First-principles data

1. (101) surface of α-cristobalite SiO2 with 4.9 Q³ silanols/nm², gain peak (mostly the Si-O stretch of O bonded to Hf and Si) in the infrared difference spectrum (after less before, reacting groups only, field normal to the surface, 20 cm-1 line width) of the step O-Hf(NEtMe)(OH)2* + H2O → O-Hf(OH)3* + HNEtMe (earlier: Hf(NEtMe)4 binds at O-H and loses NEtMe as HNEtMe, then H2O replaces the grafted group's NEtMe with OH, releasing HNEtMe (twice)), 1.6 nm² per periodic cell: r²SCAN+rVV10 (remark: such values missed their lab check in r2SCAN+rVV10; the product may have lower forms) ω_harm 1045 cm^-1